DFT results

[PBEsol] tetragonal BaCaZnAu2 [I-4m2]: elastic constant C33 = 75.75 GPa, elastic constant C44 = 8.92 GPa, Drude plasma energy (mean over directions) = 3.978 eV, Drude plasma energy (in the basal plane) = 3.789 eV, Drude plasma energy (along c) = 4.330 eV, resistivity times mean free path, ρλ (mean over directions) = 16.73 10⁻¹⁶ Ω m²